Simulation summary

Compound	Case	Theory	Remark	Depth of the bulk conduction band minimum below the mean vacuum level of the two faces [eV]
free-standing (100) slab of monoclinic (P21/c) ZrO2 with 4 cation layers	no adsorbates	HSE06 on r2SCAN+rVV10 geometries	not checked against measurements; the k-mesh can miss a band edge	3.30